An O atom (bonded to 3 Ga at 1.91 to 1.95 Å) in glassy Ga2O3 (quenched structure 2, no defects) was studied in r²SCAN (remark: such values missed their lab check; a learned potential made the glass), where its electric quadrupole coupling constant C_Q of the O-17 nucleus equals 4.83 MHz and its EFG tensor asymmetry equals 0.39.
An O atom (bonded to 1 Ga and 3 Zn at 1.90 to 2.13 Å) in amorphous 1:1:4 indium-gallium-zinc oxide (quenched structure 1, no defects) was studied in r²SCAN (remark: such values missed their lab check; a learned potential made the glass), where its electric quadrupole coupling constant C_Q of the O-17 nucleus equals -2.22 MHz and its EFG tensor asymmetry equals 0.66.
An O atom (bonded to 2 In and 1 Zn at 1.92 to 2.12 Å) in glassy InGaZnO4 (quenched structure 4, no defects) was studied in r²SCAN (remark: such values missed their lab check; a learned potential made the glass), where its electric quadrupole coupling constant C_Q of the O-17 nucleus equals 4.93 MHz and its EFG tensor asymmetry equals 0.53.
An O atom (bonded to 1 In, 1 Ga and 1 Zn at 1.84 to 2.05 Å) in amorphous 4:1:1 indium-gallium-zinc oxide (quenched structure 3, no defects) was studied in r²SCAN (remark: such values missed their lab check; a learned potential made the glass), where its electric quadrupole coupling constant C_Q of the O-17 nucleus equals 5.73 MHz and its EFG tensor asymmetry equals 0.48.
An O atom (bonded to 3 In at 2.11 to 2.19 Å) in amorphous 5:1:3 indium-gallium-zinc oxide (quenched structure 3, no defects) was studied in LAK on r²SCAN geometries (remark: such values missed their lab check; a learned potential made the glass; the sign means little, as η is near 1), where its electric quadrupole coupling constant C_Q of the O-17 nucleus equals 2.79 MHz.
An O atom (bonded to 3 Ga; 3.72 Å from the defect) at an O vacancy holding two H (charge +2; as one H on metal and a hydroxyl; the missing O was bonded to 2 Ga and 1 Zn; nearest metals Ga at 1.7 Å, Zn at 1.9 Å, Ga at 2.5 Å, Ga at 3.1 Å and In at 3.5 Å) in amorphous 1:3:2 indium-gallium-zinc oxide was studied in r²SCAN (remark: such values missed their lab check; a learned potential made the glass), where its electric quadrupole coupling constant C_Q of the O-17 nucleus equals 6.53 MHz and its EFG tensor asymmetry equals 0.58.
Within r²SCAN, an O atom (bonded to 4 In at 2.07 to 2.33 Å) in amorphous In-Zn-O with In:Zn = 5:1 (quenched structure 2, no defects) (remark: such values missed their lab check; a learned potential made the glass) is found to have an electric quadrupole coupling constant C_Q of the O-17 nucleus of 3.09 MHz and an EFG tensor asymmetry of 0.74.
Within HSE06 on r²SCAN geometries, an O atom (bonded to 3 In and 1 Zn at 2.10 to 2.27 Å) in amorphous 2:1:1 indium-gallium-zinc oxide (quenched structure 2, no defects) (remark: such values missed their lab check; a learned potential made the glass) is found to have an electric quadrupole coupling constant C_Q of the O-17 nucleus of -1.87 MHz.
Within r²SCAN, an O atom (bonded to 4 Zn; 3.06 Å from the defect) at interstitial H (charge -1; as a hydroxyl; nearest metals Zn at 2.2 Å, Ga at 2.3 Å, Zn at 2.5 Å, Zn at 2.6 Å and Zn at 2.7 Å) in amorphous Ga-Zn-O with Ga:Zn = 1:5 (remark: such values missed their lab check; a learned potential made the glass; metals trap two of the electrons, and in HSE06 such forms are almost never as stable as charge +1; includes a lasting rearrangement of the glass; the sign means little, as η is near 1) is found to have an electric quadrupole coupling constant C_Q of the O-17 nucleus of 1.64 MHz and an EFG tensor asymmetry of 0.96.
An O atom (bonded to 4 In at 2.15 to 2.26 Å) in glassy In2O3 (quenched structure 2, no defects) was studied in HSE06 on r²SCAN geometries (remark: such values missed their lab check; a learned potential made the glass), where its electric quadrupole coupling constant C_Q of the O-17 nucleus equals -2.69 MHz.
Within r²SCAN, an O atom (bonded to 1 In and 2 Ga; to 1 In and 3 Ga without the defect; 3.30 Å from the defect) at interstitial H (charge +1; as a hydroxyl; nearest metals Ga at 2.5 Å, Ga at 2.5 Å, Ga at 2.7 Å, Ga at 2.7 Å and Ga at 2.8 Å) in amorphous In-Ga-Zn oxide (In:Ga:Zn = 1:4:1) (remark: such values missed their lab check; a learned potential made the glass) is found to have an electric quadrupole coupling constant C_Q of the O-17 nucleus of 3.72 MHz and an EFG tensor asymmetry of 0.70.
An O atom (bonded to 3 In and 1 Zn at 1.92 to 2.25 Å) in amorphous In-Ga-Zn oxide (In:Ga:Zn = 3:1:2) (defect-free, quenched sample 6) was studied in LAK on r²SCAN geometries (remark: such values missed their lab check; a learned potential made the glass), where its electric quadrupole coupling constant C_Q of the O-17 nucleus equals -1.90 MHz.
Within LAK on r²SCAN geometries, an O atom (bonded to 1 In, 1 Ga and 1 Zn; 3.74 Å from the defect) at interstitial H (charge -1; as a hydroxyl; nearest metals Ga at 2.4 Å, In at 2.4 Å, Zn at 2.5 Å, Zn at 2.7 Å and In at 3.1 Å) in amorphous 2:2:1 indium-gallium-zinc oxide (remark: such values missed their lab check; a learned potential made the glass; metals trap two of the electrons, and in HSE06 such forms are almost never as stable as charge +1; includes a lasting rearrangement of the glass) is found to have an electric quadrupole coupling constant C_Q of the O-17 nucleus of 5.54 MHz.
Within r²SCAN, an O atom (bonded to 1 In, 1 Ga and 1 Zn; 3.61 Å from the defect) at an O vacancy (charge 0; the missing O was bonded to 2 In and 1 Ga; nearest metals Ga at 1.6 Å, In at 1.8 Å, In at 1.9 Å, In at 3.1 Å and Ga at 3.3 Å) in amorphous 4:2:3 indium-gallium-zinc oxide (remark: such values missed their lab check; a learned potential made the glass) is found to have an electric quadrupole coupling constant C_Q of the O-17 nucleus of 4.65 MHz and an EFG tensor asymmetry of 0.23.
Within HSE06 on r²SCAN geometries, an O atom (bonded to 2 Ga and 2 Zn; 2.43 Å from the defect) at interstitial H (charge -1; as a hydroxyl; nearest metals Ga at 2.4 Å, Zn at 2.4 Å, Zn at 2.7 Å, Zn at 3.1 Å and Zn at 3.2 Å) in amorphous Ga-Zn-O with Ga:Zn = 1:1 (remark: such values missed their lab check; a learned potential made the glass; metals trap two of the electrons, and in HSE06 such forms are almost never as stable as charge +1; includes a lasting rearrangement of the glass) is found to have an electric quadrupole coupling constant C_Q of the O-17 nucleus of 1.78 MHz.
Within LAK on r²SCAN geometries, an O atom (bonded to 1 Ga and 3 Zn; 2.79 Å from the defect) at interstitial H (charge -1; as H on metal; nearest metals Zn at 1.7 Å, Ga at 1.7 Å, Zn at 3.1 Å, Ga at 3.2 Å and Zn at 3.2 Å) in amorphous Ga-Zn-O with Ga:Zn = 5:1 (remark: such values missed their lab check; a learned potential made the glass; usually not the lowest form at this charge; includes a lasting rearrangement of the glass) is found to have an electric quadrupole coupling constant C_Q of the O-17 nucleus of 3.90 MHz.
An O atom (bonded to 1 In and 3 Ga; 3.61 Å from the defect) at interstitial H (charge -1; as a hydroxyl; nearest metals In at 2.4 Å, In at 2.5 Å, Ga at 2.8 Å, In at 2.9 Å and In at 3.0 Å) in amorphous In-Ga-O with In:Ga = 1:1 was studied in r²SCAN (remark: such values missed their lab check; a learned potential made the glass; it may ionize in a larger cell; metals trap two of the electrons, and in HSE06 such forms are almost never as stable as charge +1; includes a lasting rearrangement of the glass), where its electric quadrupole coupling constant C_Q of the O-17 nucleus equals -2.82 MHz and its EFG tensor asymmetry equals 0.83.
Within LAK on r²SCAN geometries, an O atom (bonded to 1 In and 3 Zn; 3.84 Å from the defect) at interstitial H (charge -1; as a hydroxyl; nearest metals Zn at 2.2 Å, Zn at 2.4 Å, Zn at 2.4 Å, Zn at 2.4 Å and Zn at 2.4 Å) in amorphous In-Zn-O with In:Zn = 1:3 (remark: such values missed their lab check; a learned potential made the glass; it may ionize in a larger cell; metals trap two of the electrons, and in HSE06 such forms are almost never as stable as charge +1) is found to have an electric quadrupole coupling constant C_Q of the O-17 nucleus of -1.94 MHz.
An O atom (bonded to 2 In and 2 Ga; 3.89 Å from the defect) at interstitial H (charge -1; as a hydroxyl; nearest metals Ga at 2.3 Å, In at 2.6 Å, Ga at 2.7 Å, In at 3.0 Å and Ga at 3.5 Å) in amorphous In-Ga oxide (In:Ga = 2:1) was studied in HSE06 on r²SCAN geometries (remark: such values missed their lab check; a learned potential made the glass; it may ionize in a larger cell; metals trap two of the electrons, and in HSE06 such forms are almost never as stable as charge +1; includes a lasting rearrangement of the glass), where its electric quadrupole coupling constant C_Q of the O-17 nucleus equals 4.34 MHz.
An O atom (bonded to 2 In and 1 Ga; 2.69 Å from the defect) at an O vacancy holding one H (charge +1; as H on metal; the missing O was bonded to 2 In and 1 Ga; nearest metals Ga at 1.9 Å, In at 2.2 Å, In at 2.4 Å, Ga at 3.0 Å and Ga at 3.4 Å) in amorphous In-Ga oxide (In:Ga = 1:2) was studied in r²SCAN (remark: such values missed their lab check; a learned potential made the glass), where its electric quadrupole coupling constant C_Q of the O-17 nucleus equals 6.38 MHz and its EFG tensor asymmetry equals 0.33.
An O atom (bonded to 4 In at 2.16 to 2.29 Å) in amorphous 10:1:1 indium-gallium-zinc oxide (quenched structure 3, no defects) was studied in r²SCAN (remark: such values missed their lab check; a learned potential made the glass), where its electric quadrupole coupling constant C_Q of the O-17 nucleus equals -2.39 MHz and its EFG tensor asymmetry equals 0.75.
An O atom (bonded to 1 In and 2 Ga; 2.98 Å from the defect) at an O vacancy holding one H (charge +1; as H on metal; the missing O was bonded to 1 In and 2 Ga; nearest metals Ga at 1.7 Å, In at 2.0 Å, Ga at 2.8 Å, Ga at 2.9 Å and Ga at 3.3 Å) in amorphous 2:3:1 indium-gallium-zinc oxide was studied in LAK on r²SCAN geometries (remark: such values missed their lab check; a learned potential made the glass), where its electric quadrupole coupling constant C_Q of the O-17 nucleus equals -2.81 MHz.
An O atom (bonded to 1 In and 3 Ga at 1.84 to 2.52 Å) in amorphous 1:2:1 indium-gallium-zinc oxide (quenched structure 2, no defects) was studied in r²SCAN with semicore states (remark: such values missed their lab check; a learned potential made the glass), where its electric quadrupole coupling constant C_Q of the O-17 nucleus equals 4.03 MHz.
Within HSE06 on r²SCAN geometries, an O atom (bonded to 1 In and 2 Ga; 2.72 Å from the defect) at interstitial H (charge -1; as H on metal; nearest metals Ga at 1.7 Å, Ga at 1.8 Å, Ga at 2.3 Å, Ga at 2.8 Å and In at 3.3 Å) in amorphous In-Ga-O with In:Ga = 1:5 (remark: such values missed their lab check; a learned potential made the glass; usually not the lowest form at this charge) is found to have an electric quadrupole coupling constant C_Q of the O-17 nucleus of 6.59 MHz.
An O atom (bonded to 3 In; 3.46 Å from the defect) at interstitial H (charge -1; as H on metal; nearest metals In at 1.8 Å, In at 1.9 Å, Zn at 2.9 Å, In at 3.0 Å and Zn at 3.4 Å) in amorphous In-Zn-O with In:Zn = 2:1 was studied in HSE06 on r²SCAN geometries (remark: such values missed their lab check; a learned potential made the glass; usually not the lowest form at this charge), where its electric quadrupole coupling constant C_Q of the O-17 nucleus equals 5.44 MHz.
An O atom (bonded to 1 In and 2 Zn; 2.44 Å from the defect) at an O vacancy holding two H (charge 0; as two H on metals; the missing O was bonded to 1 In and 3 Zn; nearest metals Zn at 1.8 Å, In at 2.1 Å, Zn at 2.1 Å, Zn at 2.6 Å and Zn at 3.5 Å) in amorphous 1:1:2 indium-gallium-zinc oxide was studied in HSE06 on r²SCAN geometries (remark: such values missed their lab check; a learned potential made the glass), where its electric quadrupole coupling constant C_Q of the O-17 nucleus equals 4.72 MHz.